DFT results

Compound, Space group, System, Theory, Remark, Result
alpha-Ge3N4 (21-30) surface, -, -, r²SCAN, may be polar, specific surface energy 2.2 J/m²
Fe2Ni5Ga (110) surface, Fmmm, -, RPBE, "on (110), O next to Fe and Ga, H to Fe and Ni", dissociative chemisorption energy of H2O with fragments on neighbouring sites at the RPBE level -0.16 eV
BaSb3 (001) surface, C2/m, -, RPBE, -, RPBE adsorption energy of H 0.80 eV
ziesite (Cu2V2O7), -, (011) surface, r²SCAN, -, specific surface energy 0.6 J/m²
CaIn2Te4, I-4, -, r2SCAN+rVV10, -, average volume per atom 36 Å³/atom
Sr2NbN3, C2/c, -, r²SCAN, -, ρ 4.85 g/cm³; decomposition energy ΔE_d (compound minus competing phases) -203 meV per atom; cohesive energy E_c 5.35 eV atom⁻¹
Hf2ZnAl3, P63/mmc, -, r²SCAN, -, heat of formation -0.5 eV atom⁻¹
Cr3MnGa2, P4mm, -, r²SCAN, -, average volume per atom 14 Å³/atom
orthorhombic BeSiN2, -, -, r²SCAN, -, calculated direct band gap 5.96 eV
TbOBr, P4/nmm, -, HSE06, 4f levels left out, calculated band gap E_g 5.7 eV
La2SbN, P21/m, -, r²SCAN, -, calculated band gap E_g 0.2 eV
spinel MnFe2O4, Fd-3m, start: r²SCAN+U, DFT (r2SCAN+U), -, E_g (r2SCAN+U starting point of G0W0) 0.89 eV
Sc5SbAs2, Pnma, -, r2SCAN+rVV10, the magnetic order is undecided, maximum atomic magnetic moment μ_max 0.19 μB; magnetisation μ_0M 0.00 T; magnitude of the spin polarization at the Fermi level 0.00 %; ferromagnetic stabilization energy relative to the lowest competing magnetic order -3 meV per magnetic atom
WMo2O6, P42/mnm, -, r2SCAN+U+rVV10, -, average volume per atom 12 Å³/atom
Hf2TiN, Immm, interstitial Co, PBEsol, -, E_b of one added Co atom -1.80 eV; excess volume of the cell with one added Co atom over the pristine cell 12.2 Å³; Δμ_tot of the cell upon incorporation of a single Co atom 0.00 μB
Pt5Cu4, I4/mmm, -, r²SCAN, -, rigidity modulus 71 GPa; Young's modulus E 191 GPa
Sn2OF5 (11-2) surface, C2/m, -, r²SCAN, -, specific surface energy 0.5 J/m²
Gd3Ga, Pm-3m, -, r²SCAN, -, rigidity modulus 33 GPa; Young's modulus E 81 GPa
langasite-type Ba3Fe3SbSi2O14, -, -, HSE06, -, calculated band gap E_g 4.0 eV
GeSb2Te4, R-3m, -, HSE06+D3, -, calculated band gap E_g 0.2 eV
TiTe7Se8O32, P1, -, DD-r2SCANH with spin-orbit coupling, -, calculated band gap E_g 4.9 eV
Mo6Fe3NiN2 (10-1) surface, P2_1, -, r²SCAN, -, specific surface energy 2.7 J/m²
CuPtPS2, Cmc21, -, r²SCAN, -, ρ 7.08 g/cm³; decomposition energy ΔE_d (compound minus competing phases) -45 meV per atom; cohesive energy E_c 4.32 eV atom⁻¹
CuGa5Se8, C2, -, "the study of doping limits (r2SCAN, against HSE06's band edges)", -, "E_F − E_V at the p-type doping limit 0.12 eV; n-type doping limit (E_CBM − E_F) 0.15 eV; lower of the two doping limits, each measured into the gap from its band edge 0.12 eV"